Q: What does MACE-MPA-0+D3(BJ) (machine-learned potential) give for a (10$\bar{1}$1)-oriented surface of AgAsO$_{3}$ [#148] (slab thickness = 12.4 Å)?
A: The surface energy γ is 0.65 J/m².

Q: What does TM give for a (1 0 0)-oriented surface of NaBH$_{3}$ [#2] (slab thickness = 14.3 Å) (remark: doubtful: it includes the strain energy of another functional's geometry)?
A: The surface energy γ is 1.24 J/m².

Q: What does hybrid DFT (HSE06) give for the (10-10) surface of Sc3RhNi2Sn3 [P-62m] (12.6 Å film) (remark: doubtful: it includes the strain energy of another functional's geometry)?
A: The surface energy γ is 1.60 J/m².

Task: estimate the SevenNet-0 (machine-learned potential) result for a (0 1 0)-oriented surface of Pt$_{2}$NiCuAl$_{6}$ [#8] (slab thickness = 6.2 Å).
Answer: surface energy γ 1.06 J/m²

Q: What does WC give for a (1 0 1)-oriented surface of ordered Ta$_{0.2}$Nb$_{0.8}$Mn [#123] (slab thickness = 8.9 Å) (remark: doubtful: it includes the strain energy of another functional's geometry)?
A: The surface energy γ is 3.62 J/m².

Task: estimate the SOGGA result for the (100) surface of Sc3CAs [Cmcm] (3.5 Å film) (remark: doubtful: it includes the strain energy of another functional's geometry).
Answer: surface energy γ 1.52 J/m²

Q: What does hybrid DFT (HSE06) give for the (100) surface of BaMgAg [P4/nmm] (9.4 Å film) (remark: doubtful: it includes the strain energy of another functional's geometry)?
A: The surface energy γ is 0.48 J/m².

Task: estimate the hybrid DFT (HSE06) result for a (1 0 0)-oriented surface of SrAl$_{2}$Te$_{4}$ [#97] (slab thickness = 8.2 Å).
Answer: surface energy γ 0.14 J/m²

Task: estimate the HISS result for the (010) surface of Ca6PdAu5 [Cmmm] (22.6 Å film) (remark: doubtful: it includes the strain energy of another functional's geometry).
Answer: surface energy γ 0.63 J/m²

Q: What does TM give for a (1 0 0)-oriented surface of TaTi$_{2}$Si$_{3}$ [#10] (slab thickness = 5.6 Å) (remark: doubtful: it includes the strain energy of another functional's geometry)?
A: The surface energy γ is 2.13 J/m².

Q: What does hybrid DFT (HSE06) give for the (11-20) surface of RbEuS2 [R-3m] (6.2 Å film) (remark: doubtful: it includes the strain energy of another functional's geometry)?
A: The surface energy γ is 0.64 J/m².

Task: estimate the DFT (r2SCAN) result for a (1 1 0)-oriented surface of CsAuC$_{2}$ [#123] (slab thickness = 6.7 Å).
Answer: surface energy γ 0.14 J/m²

Q: What does DFT (PBEsol) give for a (0 0 1)-oriented surface of LaIrIn$_{4}$ [#51] (slab thickness = 14.9 Å)?
A: The surface energy γ is 0.97 J/m².

Q: What does DFT (r2SCAN) give for a (1 0 1)-oriented surface of L10 VPt (slab thickness = 15.4 Å)?
A: The surface energy γ is 2.40 J/m².

Task: estimate the DFT (PBEsol) result for a (1 0 0)-oriented surface of TiRh$_{2}$Sn [#139] (slab thickness = 6.1 Å).
Answer: surface energy γ 2.12 J/m²

Task: estimate the DFT (r2SCAN) result for a (1 0 0)-oriented surface of Zr$_{6}$MoRh [#139] (slab thickness = 7.0 Å).
Answer: surface energy γ 1.66 J/m²

Q: What does DFT (r2SCAN) give for a (1 1 0)-oriented surface of Ti$_{2}$WAl [#225] (slab thickness = 6.7 Å)?
A: The surface energy γ is 2.35 J/m².

Q: What does vdW-DF2 give for the (110) surface of NaAlF4 [Cmcm] (7.1 Å film) (remark: doubtful: it includes the strain energy of another functional's geometry)?
A: The surface energy γ is 0.56 J/m².

Task: estimate the WC result for the (110) surface of CdSnO2 [P21/m] (8.3 Å film) (remark: doubtful: it includes the strain energy of another functional's geometry).
Answer: surface energy γ 0.40 J/m²

Task: estimate the PET-MAD-S 1.6 (machine-learned potential) result for a (0 0 1)-oriented surface of MgZrRh [#62] (slab thickness = 8.2 Å).
Answer: surface energy γ 1.86 J/m²

Q: What does hybrid DFT (HSE06) give for the (010) surface of Tl2PdClBr3 [Amm2] (20.2 Å film)?
A: The surface energy γ is 0.14 J/m².

Q: What does PET-MAD-S 1.6 (machine-learned potential) give for a (1 0 0)-oriented surface of RbAuSe [#63] (slab thickness = 6.8 Å)?
A: The surface energy γ is 0.21 J/m².

Q: What does hybrid DFT (HSE06) give for a (10$\bar{1}$0)-oriented surface of La$_{3}$IrPd$_{2}$Sn$_{3}$ [#189] (slab thickness = 6.5 Å) (remark: doubtful: it includes the strain energy of another functional's geometry)?
A: The surface energy γ is 1.09 J/m².

Q: What does DFT (PBEsol) give for a (10$\bar{1}$0)-oriented surface of URhIn [#189] (slab thickness = 6.2 Å)?
A: The surface energy γ is 1.59 J/m².